Calculated properties

- gaseous CF3CH2CHF2, name: 1,1,1,3,3-pentafluoropropane: CCSD(T)//ωB97X-D3(BJ) vertical IP 13.29 eV
- the reaction Ru(CH3)Cp(CO)* → RuCp(CO)* + CH3* on Ru(0001): optB88-vdW//rev-vdW-DF2 (remark: this method puts whole depositions too far uphill) reaction energy with each species adsorbed separately -0.75 eV
- alpha-Al2O3 (space group R-3c), interstitial Co, net spin 0 μB at charge -1 and 1 μB at charge -2: HISS (remark: a lower electronic state was found; one vibration describes it poorly; from an extrapolated curve; such values missed their lab check) Huang–Rhys factor S for relaxation in charge state -2 from the geometry of charge state -1 70
- amorphous SiO2 with 4.1 OH per nm², reaction OH* + PhCOOH → C7H5O2* + H2O (PhCOOH = benzoic acid), 1.45 nm² cell: HSE06-D3(BJ)//r²SCAN+rVV10 (remark: r2SCAN+rVV10 missed its lab check on barriers; an unconfirmed saddle; one patch of a glass that a learned potential made; the slab has a lower form) surface reaction barrier starting from the adsorbed state 1.20 eV, ETS − E(separated reactants) -0.33 eV